a-Si₃N₄ with an areal density of 4.3 per nm² for NH₂ and 4.3 per nm² for NH, reaction Ru(tmm)(CO)3 → Ru(tmm)(CO)2* + CO (Ru(tmm)(CO)3 = tricarbonyl(trimethylenemethane)ruthenium) at a full inhibitor layer of benzotriazole (bound by benzotriazole + NH2* → C6H4N3* + NH3; 3.4 per nm²), 1.16 nm² cell, gas at 10 Pa; transition-state theory on r2SCAN+rVV10 (remark: not checked against measurements; from a constrained structure, not a true saddle; its edge-sharing tetrahedra may be unusually reactive; one patch of a glass that a learned potential made; the slab has a lower form; with estimated vibrations); activation energy of the reaction from the adsorbed state, from the local Arrhenius slope at 250 °C: 3.59 eV; log₁₀ of the Arrhenius prefactor for the surface reaction starting from the adsorbed state, in s⁻¹, at 250 °C: 13.5; log10 of the rate constant from the adsorbed state in s⁻¹ at 250 °C: -21.1; log10 of the reactive sticking coefficient at 250 °C: -33.9
hydroxylated m-HfO₂(1̄11) (2.3 terminal OH/nm², 2.3 bridging OH/nm²), reaction O-H* + Hf(NMe2)4 → O-Hf(NMe2)3* + HNMe2 (Hf(NMe2)4 = tetrakis(dimethylamido)hafnium), 1.31 nm² cell, gas at 10 Pa; transition-state theory on rev-vdW-DF2//r2SCAN+rVV10 (remark: this method missed its lab check on sticking probabilities); activation energy of the reaction from the adsorbed state, from the local Arrhenius slope at 250 °C: 0.22 eV; log10 of the rate constant from the adsorbed state in s⁻¹ at 250 °C: 10.6; decadic logarithm of the reverse reaction rate constant, k in s⁻¹, at 250 °C: 10.8; log10 of the reactive sticking coefficient at 250 °C: 0.0
pristine Ru(0001), reaction Ru(EtCp)2 → C14H17Ru* + H* (by C-H scission; Ru(EtCp)2 = bis(ethylcyclopentadienyl)ruthenium) at a full inhibitor layer of butanoic acid (bound by nPrCOOH → C4H7O2* + ½ H2; 6.3 per nm²), less one molecule per cell,, 1.57 nm² cell, gas at 10 Pa; transition-state theory on rev-vdW-DF2//r2SCAN+rVV10 (remark: not checked against measurements; an unconfirmed saddle; the inhibitors move aside, over an unknown barrier; with estimated vibrations); activation energy of the reaction from the adsorbed state, from the local Arrhenius slope at 250 °C: 2.13 eV; log10 of the rate constant from the adsorbed state in s⁻¹ at 250 °C: -7.6; decadic logarithm of the reverse reaction rate constant, k in s⁻¹, at 250 °C: 8.2; log10 of the reactive sticking coefficient at 250 °C: -22.8
amorphous SiO₂ with 4.1×10¹⁴ OH/cm², reaction O-H* + Hf(NMe2)4 → O-Hf(NMe2)3* + HNMe2 (Hf(NMe2)4 = tetrakis(dimethylamido)hafnium) at a full inhibitor layer of 2,2,6,6-tetramethyl-3,5-heptanedione (enol) (bound by Hthd + OH* → C11H19O2* + H2O; 1.4 per nm²), 1.45 nm² cell, gas at 10 Pa; transition-state theory on optB88-vdW//r2SCAN+rVV10 (remark: not checked against measurements; from a constrained structure, not a true saddle; one patch of a glass that a learned potential made; the reference layer relaxed to a lower form; the slab has a lower form; with estimated vibrations); activation energy of the reaction from the adsorbed state, from the local Arrhenius slope at 250 °C: 1.19 eV; log10 of the rate constant from the adsorbed state in s⁻¹ at 250 °C: -1.6; decadic logarithm of the reverse reaction rate constant, k in s⁻¹, at 250 °C: 4.6; log10 of the reactive sticking coefficient at 250 °C: -10.6
amorphous Al₂O₃ with 7.2×10¹⁴ OH/cm², reaction O-H* + HfCl4 → O-HfCl3* + HCl at a full inhibitor layer of (dimethylamino)trimethylsilane (bound by SiMe3(NMe2) + H* → SiC3H9* + C2H7N; 2.7 per nm²), 1.11 nm² cell, gas at 10 Pa; transition-state theory on optB88-vdW//r2SCAN+rVV10 (remark: not checked against measurements; one patch of a glass that a learned potential made; the slab has a lower form; with estimated vibrations); activation energy of the reaction from the adsorbed state, from the local Arrhenius slope at 250 °C: 0.68 eV; log10 of the rate constant from the adsorbed state in s⁻¹ at 250 °C: 6.6; decadic logarithm of the reverse reaction rate constant, k in s⁻¹, at 250 °C: 10.2; log10 of the reactive sticking coefficient at 250 °C: -4.3
bare TiN(100), reaction [C2H3O2]* + Mo(NtBu)2(NMe2)2 → NMe2* + [C2H3O2]Mo(NtBu)2(NMe2)* (Mo(NtBu)2(NMe2)2 = bis(tert-butylimido)bis(dimethylamido)molybdenum) at a full inhibitor layer of acetic acid (bound by AcOH → C2H3O2* + ½ H2; 5.6 per nm²), 1.78 nm² cell, gas at 10 Pa; transition-state theory on optB88-vdW//r2SCAN+rVV10 (remark: not checked against measurements; from a constrained structure, not a true saddle; its electronic state is in doubt; with estimated vibrations); activation energy of the reaction from the adsorbed state, from the local Arrhenius slope at 250 °C: 3.91 eV; log10 of the rate constant from the adsorbed state in s⁻¹ at 250 °C: -29.1
pristine W(110), reaction Hf(NEtMe)4 → C12H31HfN4* + H* (by C-H scission; Hf(NEtMe)4 = tetrakis(ethylmethylamido)hafnium) at a full inhibitor layer of bis(dimethylamino)dimethylsilane (bound by SiMe2(NMe2)2 → SiC4H12N* + C2H6N*; 1.3 per nm²), less one molecule per cell,, 1.48 nm² cell, gas at 10 Pa; transition-state theory on rev-vdW-DF2//r2SCAN+rVV10 (remark: not checked against measurements; with estimated vibrations); activation energy of the reaction from the adsorbed state, from the local Arrhenius slope at 250 °C: 0.37 eV; log10 of the rate constant from the adsorbed state in s⁻¹ at 250 °C: 9.6; decadic logarithm of the reverse reaction rate constant, k in s⁻¹, at 250 °C: 2.8; log10 of the reactive sticking coefficient at 250 °C: 0.0